[HSE06 on r2SCAN+rVV10 geometries] a bilayer of α-In2Se3-type In2S3 (fourfold side down) on α-In2Se3-type In2S3 (fourfold side up) in AcBbA BcCaB stacking, at +4% biaxial strain, sites lettered from the bottom, anions in capitals (remark: not checked against measurements): calculated bandgap energy = 1.56 eV
[r2SCAN+rVV10] wz-GaN with a cation-site Gd concentration of 33.3%, (0001) film with εxx = εyy = -2% in the film plane, one Ga32Gd16N48 SQS supercell, all dipoles reversed together via the layered hexagonal structure (remark: 4f levels left out): volume per cation at the transition state = 27.70 Å³, ratio of lattice constants c/a at the transition state = 1.723, calculated bandgap energy (at the transition state) = 1.38 eV
[r2SCAN] orthorhombic MoN (molybdenum mononitride) (space group Pnma, no. 62), vanadium diffusing by the vacancy mechanism, replacing molybdenum, paired with a molybdenum vacancy, with b < c < a (remark: not checked against measurements; the perfect host can distort, which makes this less sure; activation energies built on it missed their lab check): diffusion barrier along [010] = 2.35 eV, upper estimate of the hopping barrier for two-dimensional migration within the (100) plane = 2.48 eV, upper bound on the migration barrier for three-dimensional diffusion = 2.92 eV, peak energy of the highest impurity–vacancy exchange step, measured from the most strongly bound impurity–vacancy pair = 2.26 eV
[r2SCAN molecular dynamics] rearranged form of fluorinated wurtzite ZnO(10-10), with F, recoil ejection of Zn from the surface, kick along the outward normal to the Zn atom, which has 4 Zn-F and 1 Zn-O bonds to the surface and lies 1.34 Å below the highest atom, 1.34 nm² cell at 0 K, one trajectory after a recoil of 4.854 eV (remark: may be off, as the trajectory didn't conserve energy well): ejection angle from the surface normal as the ZnF2 clears the surface = 23 deg, tangential translational energy of the ZnF2 fragment as it breaks free of the surface = 0.05 eV, kinetic part of the ZnF2 rovibrational energy at escape = 0.43 eV, slab kinetic energy at the moment of ZnF2 escape = 0.61 eV, max atomic displacement (slab atoms, at the time of ZnF2 escape) = 0.79 Å
[r2SCAN] amorphous oxide with a metal composition of In:Ga:Zn = 3:2:1, Ga atom (bonded to 5 O at 1.89 to 2.07 Å), melt-quench model no. 8, without defects (remark: such values missed their lab check; a learned potential made the glass): ⁷¹Ga C_Q = 6.6 MHz, ηQ = 0.65
[r2SCAN+rVV10] pristine monoclinic HfO2(-111), surface O atom (bonded to 2 Hf, and to Mo of the adsorbate; 0.1 Å above the adsorbate-free surface's top heavy atom) beside intact adsorbed MoOCl4, areal coverage of 0.76 per square nanometer: min. O-Hf bond distance = 2.18 Å, d_max(O–Hf) = 2.32 Å, surface–adsorbate O–Mo bond length = 1.84 Å
[r2SCAN] amorphous In-Zn mixed oxide with a molar In-to-Zn ratio of 5:1, H atom (neighbours In at 1.90 Å (which has 5 O), In at 1.91 Å (4 O); nearest O at 2.42 and 2.70 Å) at an O vacancy holding one H (charge +1; as H on metal; the missing O was bonded to 4 In; nearest metals In at 2.0 Å, In at 2.3 Å, In at 2.5 Å, In at 2.9 Å and Zn at 3.4 Å) (remark: such values missed their lab check, which had only other elements; a learned potential made the glass): C_Q(²H) = 0.041 MHz, ηQ = 0.78
[r2SCAN+rVV10//rev-vdW-DF2] reaction Ni(tmeda)(CH3)Cl* → Ni(tmeda)Cl* + CH3* on Ni(111), tmeda: tetramethylethylenediamine (remark: this method puts whole depositions too far uphill): ΔE_rxn (species adsorbed separately) = -0.97 eV